crystal, space group, system, functional, remark, result
ruthenium monoaluminide (RuAl), "Pm-3m, no. 221", "[111] tensile test at a constant confining pressure of 8 GPa, other stresses relaxed, stress and strain measured from the hydrostatically compressed state", DFT (r2SCAN), "run without spin, though a magnetic state lies lower at the highest stress; past the first instability in r2SCAN", transverse strain ε_[1-10] under an applied tensile strain of 15% -3.8 %; transverse strain ε_[1-10] under an applied tensile strain of 17.5% -4.4 %; transverse strain ε_[1-10] under an applied tensile strain of 20% -5.1 %; transverse strain ε_[1-10] under an applied tensile strain of 22.5% -5.7 %; transverse strain ε_[1-10] under an applied tensile strain of 25% -6.3 %; transverse strain ε_[1-10] under an applied tensile strain of 27.5% -6.9 %
a-Al2O3 with a surface fluorine concentration of 7.2 at./nm², -, "etch step HF(g) → F (on 1 Al) + H (on 1 O) (HF splitting its H-F bond, starting over Al and O), computational cell spanning 1.11 nm² in the surface plane", r2SCAN+rVV10, "one patch of a glass that a learned potential made; the surface is metastable, as it has a lower form; charges from the smooth valence density", net charge of the gas-derived atoms at the transition state from Bader analysis -0.08 e
gallium monophosphide (GaP), "F-43m, no. 216", "Tl_Ga at the (111) intrinsic stacking fault, defect charge of 0", PBEsol on rescaled r2SCAN geometries (VASP), not checked against measurements, segregation energy at the site closest to the fault plane (negative = bound) -0.032 eV
low-density amorphous InGaZnO4 (5.24 g/cm³), -, "In atom (neighbours O at 2.10, 2.12, 2.13, 2.13 and 2.20 Å; nearest metal Ga at 2.91 Å; 2.89 Å from the defect) at interstitial H (charge +1; as a hydroxyl; nearest metals In at 2.6 Å, In at 2.6 Å, In at 2.9 Å, Ga at 3.1 Å and In at 3.1 Å)", DFT (r2SCAN), "such values missed their lab check, which had only other elements; a learned potential made the glass", indium-115 quadrupolar coupling C_Q 250 MHz; quadrupolar asymmetry 0.84
gas-phase dissociation ZrCl4(py)⁻ → ZrCl3(py)⁻ (rearranged) + Cl, -, py: pyridine, ωB97M-V//ωB97X-D3(BJ), not checked against measurements, energy change on dissociation at 0 K 3.91 eV
gaseous ScCl3(NHMe2), -, -, PBE0-D3(BJ), -, distance from the central Sc to the ligand Cl atom 2.306 Å; distance from the central Sc to the ligand N atom 2.235 Å; IAO atomic charge at the Sc center 1.24 e; net atomic charge of the central scandium atom by Bader partitioning 2.00 e
beta-gallium sesquioxide, -, "Sb replacing Ga (Sb_Ga), octahedral Ga site, neutral charge state", DFT-PBEsol, -, d_Sb–O (2 nearest O) 2.16 Å; Sb–O bond-stretching force constant (2 nearest O neighbours) 5.1 eV/Å²; distance between Sb and its 3rd closest O neighbor 2.17 Å; Sb–O stretching force constant for the 3rd nearest O atom 4.2 eV/Å²; 4th shortest Sb–O interatomic distance 2.23 Å; spring constant along the line from antimony to the 4th closest oxygen atom 2.7 eV/Å²
the aqueous oxidation of the Si-H bond of Si(SiH3)(SnH3)(OH)-H (a cluster model of SiGeSn) by H2O2, -, "3 further explicit waters, etchant at 1 mol/L, one-step oxidation", r2SCAN-D4/SMD//B3LYP-D4, this method missed its lab check, "relative Gibbs energy of the pre-reactive complex (25 °C, separated reactants as zero) 16.9 kJ/mol; G(TS) − G(separated reactants) at 25 °C for the step that forms Si–O and H–O, breaks Si–H and O–O and transfers 3 H 81.9 kJ/mol; ΔG of the product complex vs. separated reactants (25 °C) -421.7 kJ/mol"
the gas-phase reaction MoCl(NH2)4 → MoCl(NH2)3 + NH2, -, -, a collision-limit estimate on ωB97M-V//PBE0-D3(BJ), not checked against measurements; a ground state's spin is unsure, "log10 k_∞ (s⁻¹), upper bound, 200 °C -9.0; log10 k_∞ (s⁻¹), upper bound, 300 °C -4.2; log10 k_∞ (s⁻¹), upper bound, 400 °C -0.8"
monoclinic HfO2, P21/c, "As on O's site, on the O site with 4 Hf neighbours at a mean 2.20 Å, net spin 0 μB at charge +5 and 1 μB at charge +4, in a metastable form at charge +5", hybrid DFT (HSE06), it has rearranged away from the named sites; one charge is never the lowest (negative U); an unsure charge correction; such energies were too low in their lab check, "vertical optical emission energy, conduction band to defect, charge +5 before capture 1.38 eV"
gas-phase ion-pair formation e⁻ + GaF3(NCMe) → GaF3⁻ + MeCN⁺ + e⁻, -, NCMe: acetonitrile, ωB97M-V//ωB97X-D3(BJ), not checked against measurements, reaction threshold energy from thermochemistry at 0 K 11.17 eV
amorphous oxide with a metal composition of In:Ga:Zn = 3:2:1, -, "In atom (neighbours O at 2.13, 2.15, 2.16, 2.17, 2.18 and 2.42 Å; nearest metal Ga at 2.86 Å; 5.12 Å from the defect) at an O vacancy holding one H (charge 0; as H on metal; the missing O was bonded to 1 Ga and 3 Zn; nearest metals Zn at 1.7 Å, Ga at 1.8 Å, Zn at 2.0 Å, In at 3.2 Å and Ga at 3.5 Å)", DFT (r2SCAN), not checked against measurements; a learned potential made the glass; this method's Ga and In couplings were 30 to 70% too small in two measured radicals; the isotropic part lacks core polarization; this form is never the stable one in HSE06, isotropic hyperfine constant A_iso of ¹¹⁵In 47.2 MHz; ¹¹⁵In hyperfine interaction along the principal axis of weakest coupling 43.4 MHz; A_mid(¹¹⁵In) (hyperfine principal value of intermediate magnitude) 43.8 MHz; ¹¹⁵In A-tensor principal value (largest by absolute value) 54.3 MHz
gas-phase reaction AlH2Cl → AlH2 + Cl, -, -, CCSD(T)//PBE0-D3(BJ), not checked against measurements, reaction enthalpy at 298 K 497.7 kJ/mol
amorphous oxide with a metal composition of In:Ga:Zn = 1:3:6, -, "Zn atom (bonded to 4 O; to 5 O without the defect; 3.62 Å from the defect) at an O vacancy holding two H (charge +2; as one H on metal and a hydroxyl; the missing O was bonded to 1 In, 1 Ga and 2 Zn; nearest metals Ga at 1.9 Å, Zn at 2.0 Å, Zn at 2.2 Å, In at 3.1 Å and Ga at 3.5 Å)", HSE06 on r2SCAN geometries, "such values missed their lab check; a learned potential made the glass; the sign means little, as η is near 1", C_Q(⁶⁷Zn) 18.8 MHz
I in place of one Rh atom 4.0 Å below the Rh(110) surface, -, -, RPBE on rescaled rev-vdW-DF2 geometries, the same calculation in rev-vdW-DF2 missed its lab check on pure metals, "substitution energy ΔE_sub (I source: HI gas minus 0.5 H2, Rh sink: solid Rh) 2.66 eV; segregation energy ΔE_seg referenced to a like site 5.2 Å beneath the surface (negative values favour this site) -0.10 eV"
ZrO2 in the monoclinic P21/c phase with cation-site fractions of 12.5% Y and 6.25% Ti and a compensating O-site vacancy fraction of 3.12%, -, "no applied stress, one SQS realization with cell contents Zr26Y4Ti2O62", DFT (LDA), -, "one third of the trace of the static dielectric tensor at fixed strain 19.7; ε_min^S (static, smallest principal value) 16.2; middle eigenvalue of the static dielectric tensor at fixed strain 20.4; largest principal low-frequency dielectric constant, clamped (fixed strain) 22.5"